Calculated properties

Crystal; Space group; Method; Bulk modulus [GPa]
AgCs6I5; P-3m1; r2SCAN+rVV10; 14
PdBi3Y12Se8; C2/m; r2SCAN+rVV10; 73
Ta8N13; Amm2; r2SCAN; 250
Ag2BF6; Pmc21; r2SCAN; 45
Al7Pd16Nb6; Fm-3m; LDA; 201
Hf7N8; P-1; r2SCAN; 250
TlAsTeO6; Imma; r2SCAN; 147
AgCdIn2V3O12; C2/c; r2SCAN; 80
CrYF6; R-3; r2SCAN; 11
arsenopyrite-type FeSbS; -; r2SCAN+rVV10; 134
Sr5Pt2CuAgSb4Cl2; P2/m; r2SCAN+rVV10; 54
InPt4; Cmmm; r2SCAN; 229
SnZn2GeN4; Pmn21; r2SCAN; 169
MoTi2Te2S4; R-3m; r2SCAN; 30
Ti2MnO6; Pbcn; r2SCAN; 234
Co5W; P63/mmc; r2SCAN; 258